Calculated properties

## zirconium titanium cobalt phosphide Zr2TiCo6P6 (space group Fmmm)
r2SCAN results
volume: 12.4 Å3/atom

## FeCo2Ga (space group Fm-3m)
WC results
average DOS within approximately ±0.4 eV of the Fermi level: 0.484 states/eV per atom
spin polarisation near the Fermi level: -8.78 %
highest spin moment of any atom: 2.740 Bohr magnetons